DFT results

nickel metasilicate (space group C2/c, No. 15); r2SCAN+U; distance from the holes' edge to the other spin's 0.00 eV
BaAg2SnS4 (space group I222, No. 23); a calculation of effective masses (r2SCAN on HSE06's structure, without spin-orbit coupling); distance from the holes' edge to the other spin's 0.00 eV
Y2Se3 (space group Fddd); a calculation of effective masses (r2SCAN on HSE06's structure, without spin-orbit coupling); distance from the holes' edge to the other spin's 0.00 eV
CdAl4Sb4S (space group R3m, No. 160); a calculation of effective masses (r2SCAN on HSE06's structure, without spin-orbit coupling); distance from the holes' edge to the other spin's 0.00 eV
zinc-blende BeSe (space group F-43m); a calculation of effective masses (r2SCAN on HSE06's structure, without spin-orbit coupling); distance from the holes' edge to the other spin's 0.00 eV
kesterite Ag2ZnGeS4 (space group I-4); a calculation of effective masses (r2SCAN on HSE06's structure, without spin-orbit coupling); distance from the holes' edge to the other spin's 0.00 eV
TiGeO4 (space group Cmmm, No. 65); a calculation of effective masses (r2SCAN on HSE06's structure, without spin-orbit coupling); distance from the holes' edge to the other spin's 0.00 eV